hexagonal ordered Mg$_{0.5}$Zn$_{0.5}$O in P-6m2, no. 187 was studied in PBEsol, where its lattice constant a equals 3.475 Å, its lattice constant c equals 4.281 Å, its density equals 4.513 g/cm³, its mean distance to the nearest neighbour equals 2.006 Å and its mean distance from Zn to its 5 nearest neighbours equals 2.060 Å.